Crystal	System	Functional	Remark	Shortest distance from the molecule's Co to an inhibitor's H [Å]	Height of the precursor's Co above the undisturbed layer's top heavy atom [Å]	Net Bader charge of the adsorbed molecule [e]
bare Co(0001)	dicarbonyl(cyclopentadienyl)cobalt adsorbed on a full inhibitor layer of aniline (bound by aniline → C6H6N* + ½ H2; 2.0 per nm²), 1.47 nm² cell	r2SCAN+rVV10	the inhibitors move aside, over an unknown barrier	2.75	2.8	0.00